First-principles data

Crystal; System; Theory; Remark; Log10 of the reaction probability per collision from the gas (300 °C, if the layer doesn't block it)
Si2H6* → SiH3SiH2* + H* step on the (211) facet of Rh precovered with 1.7 hfac per nm²; 1.78 nm² cell, hfac: hexafluoroacetylacetonate; harmonic transition-state theory on optB88-vdW//rev-vdW-DF2; "the same calculation in rev-vdW-DF2 missed its lab check on clean surfaces' barriers; the layer has a lower arrangement that the search missed; the search may have missed a lower arrangement of the layer; the saddle is mainly another motion than the bond's breaking"; -2.0
Mo(CH2CHCH2)4* → Mo(CH2CHCH2)3* + CH2CHCH2* on NH/Mo(110) (NH precoverage = 9.1 nm⁻²); periodic surface cell of 1.75 square nanometres; harmonic transition-state theory on RPBE//rev-vdW-DF2; "the layer has a lower arrangement that the search missed; any barrier to entering the layer is left out; may be too fast, as any rise to the separated fragments isn't counted"; -19.5
reaction Ru(acac)2(CO)2* → Ru(acac)2(CO)* + CO* on Ru(10-15) precovered with 1.2 acac per nm²; 1.69 nm² cell, acac: acetylacetonate; harmonic transition-state theory on RPBE//rev-vdW-DF2; "any barrier to entering the layer is left out; may be too fast, as any rise to the separated fragments isn't counted"; -23.7
reaction NiCp2* → Ni(cyclo[CCHCHCHCH])(Cp)* + H* on Ni/Si-terminated NiSi(111) precovered with 3.9 I per nm²; periodic surface cell of 1.54 square nanometres; harmonic transition-state theory on r2SCAN+rVV10//rev-vdW-DF2; "the same calculation in rev-vdW-DF2 missed its lab check on clean surfaces' barriers; any barrier to entering the layer is left out; may be too fast, as any rise to the separated fragments isn't counted"; -1.1